Simulation summary

Crystal & Case & Theory & Remark & IR int. loss (normalized per cell, height-matched single line) [km/mol] \\
\hline
amorphous SiO2 with 4.1 OH per nm² & loss peak (mostly the O-H stretch of weakly hydrogen-bonded OH bonded to Si; the lower in wavenumber of 2 such) in the infrared difference spectrum (after less before, reacting groups only, field normal to the surface, 20 cm-1 line width) of the step O-H* + O-HfCl3* → (O)2HfCl2* + HCl (earlier: HfCl4 binds at O-H and loses Cl as HCl), 1.5 nm² cell & r2SCAN+rVV10 & not checked against measurements; one small patch, and a learned potential made the glass; the product may have lower forms & 130 \\
Si(100)-(2×1), with one H on each dimer atom & loss peak (mostly the Si-H stretch of SiH bonded to three Si) in the infrared difference spectrum (after less before, reacting groups only, field normal to the surface, 20 cm-1 line width) of the step Si-H* + HfCp(NMe2)3 → Si-Hf(C5H5)(NMe2)2* + HNMe2, 1.2 nm² cell & r2SCAN+rVV10 & not checked against measurements; this method's intensities are noisy on Si and Ge, and weak ones by twofold or more; the product may have lower forms & 34 \\
Ge(110) with adsorbed H covering the rest of the surface & loss peak (mostly the symmetric Ge-H stretch of GeH3 bonded to Ge) in the infrared difference spectrum (after less before, reacting groups only, field normal to the surface, 20 cm-1 line width) of the step GeH3* → GeH* + H2(g) (at two bonded surface atoms (Ge-GeH3 and Ge-H)), cell covering 1.4 square nanometres & r2SCAN+rVV10 & not checked against measurements; this method's intensities are noisy on Si and Ge, and weak ones by twofold or more; the product may have lower forms & 47 \\
hydroxylated m-HfO2(-111) with 2.3 terminal and 2.3 bridging OH groups per nm² & loss peak (mostly the O-H stretch of hydrogen-bonded OH bonded to two Hf) in the infrared difference spectrum (after less before, reacting groups only, field normal to the surface, 20 cm-1 line width) of the step O-H* + ZnEt2 → O-ZnEt* + C2H6, cell covering 1.3 square nanometres & r2SCAN+rVV10 & not checked against measurements; the product may have lower forms & 38 \\
pristine Ru(0001) & loss peak (mostly the C-H stretch of CH2 bonded to C and three Ru; the higher in wavenumber of 2 such) in the infrared difference spectrum (after less before, reacting groups only, field normal to the surface, 20 cm-1 line width) of the step Et* + H* → C2H6 (earlier: C2H6 dissociates at a bond to H), cell covering 1.0 square nanometres & r2SCAN+rVV10 & not checked against measurements; the product may have lower forms & 2.9 \\
β-Si3N4(0001) functionalized with NH2 at 6.0/nm² and NH at 6.0/nm² & loss peak (mostly the N-H stretch of weakly hydrogen-bonded NH2 bonded to Hf and Si) in the infrared difference spectrum (after less before, reacting groups only, field normal to the surface, 20 cm-1 line width) of the step N-HfCl3* + NH3 → N-HfCl2(NH2)* + HCl (earlier: HfCl4 binds at N-H and loses Cl as HCl), cell covering 1.5 square nanometres & r2SCAN+rVV10 & not checked against measurements; the product may have lower forms & 30 \\
hydroxylated cubic bixbyite In2O3(111) at a bridging OH coverage of 3.4 per nm² & loss peak (mostly the O-H stretch of OH bonded to three In) in the infrared difference spectrum (after less before, reacting groups only, field normal to the surface, 20 cm-1 line width) of the step O-H* + MoO2Cl2 → O-MoO2Cl* + HCl, cell covering 1.8 square nanometres & r2SCAN+rVV10 & not checked against measurements; the product may have lower forms & 4.2 \\
hydroxyl-terminated α-Al2O3(0001) (15.3 μ-OH/nm²) & loss peak (mostly the O-H stretch of hydrogen-bonded OH bonded to two Al; the higher in wavenumber of 2 such) in the infrared difference spectrum (after less before, reacting groups only, field normal to the surface, 20 cm-1 line width) of the step O-H* + O-MoF5* → (O)2MoF4* + HF (earlier: MoF6 binds at O-H and loses F as HF), cell covering 1.4 square nanometres & r2SCAN+rVV10 & not checked against measurements; the product may have lower forms & 62 \\